compound  space group  theory  result  experiment
orthorhombic Ga2Al2P3As  Pmm2  GFN1-xTB (tight binding)  shear modulus (Hill average) 34.64 GPa; Young's modulus (Hill average) 87.47 GPa  -
ScBS3  R-3c  MACE-MPA-0 (machine-learned potential)  shear modulus (Hill average) 30.69 GPa; Young's modulus (Hill average) 81.00 GPa; elastic constant C11 135.2 GPa; elastic constant C12 67.14 GPa; elastic constant C13 50.23 GPa; elastic constant C33 89.56 GPa  -
trigonal In6P3SbAs2  P31m  GFN1-xTB (tight binding)  shear modulus (Hill average) 17.62 GPa; Young's modulus (Hill average) 48.09 GPa; highest zone-centre vibration of the computed cell 326.6 cm⁻¹; Poisson's ratio (Hill average) 0.364; Vickers hardness (empirical estimate) 2.661 GPa; longitudinal speed of sound in a polycrystal 3.990 km/s  -
tetragonal SrZrO3  P4/mbm  MACE-MPA-0+D3(BJ) (machine-learned potential)  shear modulus (Hill average) 89.80 GPa; Young's modulus (Hill average) 224.5 GPa; elastic constant C11 231.0 GPa; elastic constant C12 88.84 GPa; elastic constant C13 95.49 GPa; elastic constant C33 351.7 GPa  SrZrO3 (perovskite, Pnma): Young's modulus = 169.5 GPa (ceramic, pressureless sintered, nanoindentation)
trigonal Zr6CO  P312  MACE-MPA-0 (machine-learned potential)  shear modulus (Hill average) 49.47 GPa; Young's modulus (Hill average) 131.1 GPa; highest zone-centre vibration of the computed cell 457.4 cm⁻¹; energy of mixing from Zr3O and Zr3C in the P6322 structure 0.821 meV/atom; Poisson's ratio (Hill average) 0.325; longitudinal speed of sound in a polycrystal 5.457 km/s  -
Cu6GaSn  P-6m2  PET-OMat-S (machine-learned potential)  shear modulus (Hill average) 40.29 GPa; Young's modulus (Hill average) 108.1 GPa; elastic constant C11 155.0 GPa; elastic constant C12 92.57 GPa; elastic constant C13 85.89 GPa; elastic constant C33 182.6 GPa  -
orthorhombic PdPtSn8  C222  PET-OMat-S (machine-learned potential)  shear modulus (Hill average) 20.92 GPa; Young's modulus (Hill average) 55.09 GPa; highest zone-centre vibration of the computed cell 151.9 cm⁻¹; energy of mixing from PtSn4 and PdSn4 in the Ccce structure 1.026 meV/atom; Poisson's ratio (Hill average) 0.317; longitudinal speed of sound in a polycrystal 3.055 km/s  -
tetragonal Sr2SeS  P4/mmm  PBEsol  shear modulus (Hill average) 31.67 GPa; Young's modulus (Hill average) 78.14 GPa; energy of mixing from SrSe and SrS in the Fm-3m structure 14.24 meV/atom; Poisson's ratio (Hill average) 0.234; longitudinal speed of sound in a polycrystal 4.659 km/s; transverse speed of sound in a polycrystal 2.746 km/s  -
monoclinic CoPtNiAl3  C2/m  MACE-MPA-0 (machine-learned potential)  shear modulus (Hill average) 51.21 GPa; Young's modulus (Hill average) 140.5 GPa; Poisson's ratio (Hill average) 0.371; longitudinal speed of sound in a polycrystal 5.430 km/s; transverse speed of sound in a polycrystal 2.457 km/s; elastic Debye temperature 352.2 K  -
antiperovskite Sc3InC  Pm-3m  SevenNet-l3i5 (machine-learned potential)  shear modulus (Hill average) 53.77 GPa; Young's modulus (Hill average) 134.0 GPa; elastic constant C11 181.5 GPa; elastic constant C12 41.04 GPa; elastic constant C44 44.94 GPa  -
monoclinic NaMg4LaBi4  P2/m  PBE  shear modulus (Hill average) 20.22 GPa; Young's modulus (Hill average) 50.75 GPa  -
trigonal Mg3Cd3SeTe5  P3m1  MACE-MPA-0 (machine-learned potential)  shear modulus (Hill average) 11.96 GPa; Young's modulus (Hill average) 32.16 GPa; elastic constant C11 51.73 GPa; elastic constant C12 28.48 GPa; elastic constant C13 22.70 GPa; elastic constant C33 58.57 GPa  -
rhombohedral InGaS3  R32  SevenNet-l3i5+D3(BJ) (machine-learned potential)  shear modulus (Hill average) 20.99 GPa; Young's modulus (Hill average) 58.17 GPa; elastic constant C11 132.3 GPa; elastic constant C12 83.87 GPa; elastic constant C13 53.35 GPa; elastic constant C33 123.6 GPa  -
cubic Na4BrCl3  Pm-3m  PBEsol+D3(BJ)  shear modulus (Hill average) 16.53 GPa; Young's modulus (Hill average) 41.54 GPa; energy of mixing from NaCl and NaBr in the Fm-3m structure 10.04 meV/atom; Poisson's ratio (Hill average) 0.256; longitudinal speed of sound in a polycrystal 4.375 km/s; transverse speed of sound in a polycrystal 2.505 km/s  -
Zn4Te3Se  P-43m  PET-MAD-S 1.6 (machine-learned potential)  shear modulus (Hill average) 24.66 GPa; Young's modulus (Hill average) 63.44 GPa; highest zone-centre vibration of the computed cell 189.1 cm⁻¹; energy of mixing from ZnTe and ZnSe in the F-43m structure 15.28 meV/atom  -
orthorhombic AgInCuSn  Pmn21  SevenNet-l3i5 (machine-learned potential)  shear modulus (Hill average) 6.39 GPa; Young's modulus (Hill average) 18.50 GPa; Poisson's ratio (Hill average) 0.448; longitudinal speed of sound in a polycrystal 2.904 km/s; transverse speed of sound in a polycrystal 0.894 km/s; elastic Debye temperature 109.8 K  -
triclinic Al5In3P4As4  P1  PET-OMAD-S+D3(BJ) (machine-learned potential)  shear modulus (Hill average) 32.82 GPa; Young's modulus (Hill average) 85.71 GPa; highest zone-centre vibration of the computed cell 428.0 cm⁻¹; energy of mixing from In2PAs and Al2PAs in the Cm structure 11.14 meV/atom; Poisson's ratio (Hill average) 0.306; Vickers hardness (empirical estimate) 4.955 GPa  -
monoclinic TaW3GeSi7  Cm  SevenNet-l3i5 (machine-learned potential)  shear modulus (Hill average) 92.35 GPa; Young's modulus (Hill average) 244.3 GPa; Poisson's ratio (Hill average) 0.323  -
monoclinic Ge5S2Te3  Cm  PET-MAD-S 1.6 (machine-learned potential)  shear modulus (Hill average) 19.87 GPa; Young's modulus (Hill average) 48.41 GPa  -
monoclinic GeSn3Si2N8  Pm  MACE-MPA-0 (machine-learned potential)  shear modulus (Hill average) 48.30 GPa; Young's modulus (Hill average) 130.2 GPa; highest zone-centre vibration of the computed cell 834.8 cm⁻¹; energy of mixing from GeSi5N8 and GeSn5N8 in the Pm structure 41.46 meV/atom; Poisson's ratio (Hill average) 0.348; Vickers hardness (empirical estimate) 7.293 GPa  -
monoclinic Ge3Si7C2  Cm  PET-OMat-S (machine-learned potential)  shear modulus (Hill average) 64.87 GPa; Young's modulus (Hill average) 159.1 GPa; Poisson's ratio (Hill average) 0.226; Vickers hardness (empirical estimate) 9.795 GPa; longitudinal speed of sound in a polycrystal 7.226 km/s; transverse speed of sound in a polycrystal 4.297 km/s  -
rhombohedral Ga4Al4N4As3P  R3m  MACE-MPA-0 (machine-learned potential)  shear modulus (Hill average) 32.81 GPa; Young's modulus (Hill average) 87.35 GPa; elastic constant C11 125.0 GPa; elastic constant C12 68.00 GPa; elastic constant C13 53.83 GPa; elastic constant C33 180.8 GPa  -
GeSn2SiO8  Pmmm  rigid-ion Morse (force field)  shear modulus (Hill average) 122.3 GPa; Young's modulus (Hill average) 316.0 GPa; highest zone-centre vibration of the computed cell 937.1 cm⁻¹; energy of mixing from GeSi3O8 and GeSn3O8 in the Pmmm structure 28.24 meV/atom  -
CsRbTi4C2P2  I4mm  PET-OMat-S (machine-learned potential)  shear modulus (Hill average) 13.87 GPa; Young's modulus (Hill average) 37.87 GPa; highest zone-centre vibration of the computed cell 558.7 cm⁻¹; energy of mixing from RbTi2CP and CsTi2CP in the P4mm structure 3.284 meV/atom; Poisson's ratio (Hill average) 0.366  -